{"compound": "SnSb2Te4", "system": "sheet", "method": "DFT-PBE", "E_vac − E_CBM [eV]": 4.3}
{"compound": "ordered GaSe0.25S0.75", "system": "freestanding sheet, uniaxial strain ε_yy = +1.6%, y in-plane and ⊥ shortest lattice vector", "method": "r2SCAN+D3(BJ)", "remark": "doubtful", "E_vac − E_CBM [eV]": 3.7}
{"compound": "GaN", "system": "sheet", "method": "PW91", "E_vac − E_CBM [eV]": 3.5}
{"compound": "chromium trichloride", "system": "freestanding sheet, strained -1.5% along both in-plane axes", "method": "DFT-PBEsol", "E_vac − E_CBM [eV]": 4.7}
{"compound": "MgSn2O3 (magnesium tin oxide)", "system": "freestanding sheet", "method": "DFT (LDA)", "E_vac − E_CBM [eV]": 2.9}
{"compound": "BiSbTe3", "system": "freestanding sheet, strained +0.75% along both in-plane axes", "method": "PBE+D3", "E_vac − E_CBM [eV]": 3.8}
{"compound": "WMo2S6 (tungsten molybdenum sulfide)", "system": "freestanding sheet, strained +2.4% along both in-plane axes", "method": "rev-vdW-DF2", "E_vac − E_CBM [eV]": 4.5}
{"compound": "SnPtS4 (tin platinum sulfide)", "system": "freestanding sheet, uniaxial strain ε_xx = +1%, x ∥ shortest lattice vector", "method": "BLYP", "E_vac − E_CBM [eV]": 4.8}
{"compound": "PbO", "system": "sheet, +1.5% uniaxial strain in its plane, at right angles to a shortest lattice vector", "method": "DFT-PBE", "E_vac − E_CBM [eV]": 2.1}
{"compound": "zirconium(IV) sulfide", "system": "freestanding sheet, uniaxial strain ε_xx = +2%, x ∥ shortest lattice vector", "method": "DFT-r2SCAN", "E_vac − E_CBM [eV]": 5.2}
{"compound": "VSeTe", "system": "freestanding sheet, uniaxial strain ε_xx = +3%, x ∥ shortest lattice vector", "method": "DFT-PBE", "E_vac − E_CBM [eV]": 5.0}
{"compound": "GeTiO3", "system": "freestanding sheet", "method": "PBEsol+U", "remark": "doubtful", "E_vac − E_CBM [eV]": 3.8}
{"compound": "ordered MgBr1.5Cl0.5", "system": "freestanding sheet", "method": "rev-vdW-DF2", "E_vac − E_CBM [eV]": 3.4}
{"compound": "tin monotelluride", "system": "freestanding sheet, uniaxial strain ε_yy = -1.5%, y in-plane and ⊥ shortest lattice vector", "method": "DFT-PBEsol", "remark": "doubtful: the k-points may have missed a band edge, or a crossing of bands", "E_vac − E_CBM [eV]": 3.5}
{"compound": "molybdenum ditelluride", "system": "freestanding sheet", "method": "HSE06@PBE", "remark": "doubtful: the step to a band edge, which was taken from another method's bands, may not hold here", "E_vac − E_CBM [eV]": 3.3}
{"compound": "tungsten telluride", "system": "freestanding sheet, uniaxial strain ε_yy = -0.8%, y in-plane and ⊥ shortest lattice vector", "method": "HSE06@PBE", "remark": "doubtful: the step to a band edge, which was taken from another method's bands, may not hold here", "E_vac − E_CBM [eV]": 3.1}
{"compound": "ordered Sn0.5Ge0.5S", "system": "freestanding sheet", "method": "PBE0@PBE", "E_vac − E_CBM [eV]": 3.3}
{"compound": "germanium monosulfide", "system": "freestanding sheet", "method": "DFT-PBEsol", "E_vac − E_CBM [eV]": 3.3}
{"compound": "BiVTe3 (bismuth vanadium telluride)", "system": "freestanding sheet, using the BiSbTe3 cell parameters", "method": "DFT (LDA)", "remark": "doubtful", "E_vac − E_CBM [eV]": 4.3}
{"compound": "GeWTe3", "system": "freestanding sheet", "method": "DFT-PBE", "E_vac − E_CBM [eV]": 4.2}
{"compound": "antimony(III) sulfide", "system": "freestanding sheet, strained +2% along both in-plane axes", "method": "DFT-HSE06", "E_vac − E_CBM [eV]": 4.7}
{"compound": "stannous oxide", "system": "freestanding sheet, uniaxial strain ε_yy = +4%, y in-plane and ⊥ shortest lattice vector", "method": "rSCAN", "remark": "doubtful: it relaxed to a cell whose proportions differ from the given one's by over 8%", "E_vac − E_CBM [eV]": 2.8}
{"compound": "SnHfS2Se2", "system": "freestanding sheet", "method": "DFT-r2SCAN", "E_vac − E_CBM [eV]": 6.2}
{"compound": "molybdenum(IV) sulfide", "system": "freestanding sheet, strained -1.2% along both in-plane axes", "method": "HSE06@PBE", "E_vac − E_CBM [eV]": 3.7}